{"formula": "C6Al2Cl10N2S4", "sg": "P-1", "xc": "r2SCAN+rVV10", "ΔE_f [eV atom⁻¹]": -0.66}
{"formula": "LiCd2GaS4", "sg": "I-42m", "xc": "WC", "remark": "doubtful: it includes the strain energy of another functional's geometry", "ΔE_f [eV atom⁻¹]": -0.83}